Computed values

DFT (PBEsol) run on V5Ru3 (P4/mmm) finished: bulk modulus = 261 GPa
BEEF-vdW run on Cu3AsS4 (P-43m), +2% equibiaxial strain in (111), other strain components zero finished: density of electronic states g(E) within roughly 0.2 eV on either side of the Fermi level = 0.484 states/eV per atom, ΔE vs. the undeformed cell = 6.779 meV per atom, direction-averaged in-plane stress σip (positive for tension) = 2.792 GPa
DFT (r2SCAN) run on Cr3WTi2C6 (C2/m), -4.5% uniaxial strain along [010] finished: density of electronic states g(E) within roughly 0.4 eV on either side of the Fermi level = 0.408 states/eV per atom, degree of spin polarisation around EF = 37.20 %, largest on-site spin moment = 2.202 μB, ΔE vs. the undeformed cell = 28.27 meV per atom, σ (uniaxial, tension positive) = -20.66 GPa
MACE-MPA-0 (machine-learned potential) run on Zn3SnHg2S6 (P1) finished: V/N = 24 A^3/atom
SevenNet-l3i5 (machine-learned potential) run on Zn2AlO4 (I4/mmm) finished: formation energy from the elements = -1.5 eV atom⁻¹
HSE06+D3(BJ) run on C16H4Cl4N4 (P-1) finished: calculated bandgap = 2.3 eV
DFT (r2SCAN) run on Ti4PtCu3 (Pmm2) finished: V/N = 15 A^3/atom
r²SCAN+rVV10 run on NbW4Co5 (P4/mmm) finished: V/N = 13 A^3/atom
PET-OMat-S (machine-learned potential) run on Cr4Zn2CAs (P-3m1) finished: formation energy from the elements = 0.1 eV atom⁻¹
HISS run on Ta3ZnN (Cmcm), at p = 2 GPa finished: density of electronic states g(E) within roughly 0.2 eV on either side of the Fermi level = 0.245 states/eV per atom
DFT (r2SCAN) run on Eu2BiSb2 (Immm), at 1 GPa finished: net magnetization = 2.7 μB/atom
hybrid DFT (HSE06) run on Co2Al3 (I4/mmm) (remark: doubtful: it includes the strain energy of another functional's geometry) finished: formation energy from the elements = -0.5 eV atom⁻¹
PET-OMat-S (machine-learned potential) run on TiRuAs (P-62m) finished: formation energy from the elements = -0.7 eV atom⁻¹
DFT (PBEsol) run on As3N5 (C2/c) finished: harmonic mean of the directional hole effective masses = 0.967 m_0
DFT (PBEsol) run on Zr2PdSi2 (P4/mbm) finished: formation energy from the elements = -1.0 eV atom⁻¹
DFT (PBEsol) run on CaNiSnGe2 (I4mm) finished: formation energy from the elements = -0.4 eV atom⁻¹